Cu replacing Ru at the coincidence interface between RuAl(110) and Ti(0001), most stable solute site, one solute atom every 1.26 nm², 10:18 match of surface cells, rotated 5.3°, Ti strained -2.2% and -4.2% in-plane
functional: r²SCAN
remark: an idealized interface, with no sites tried inside the Ti
minimum Cu-Al distance from the solute: 2.53 Å
minimum Cu-Ru distance from the solute: 2.86 Å
Bader charge of the Cu solute: -0.78 e
Voronoi atomic volume of segregated Cu: 13.6 Å³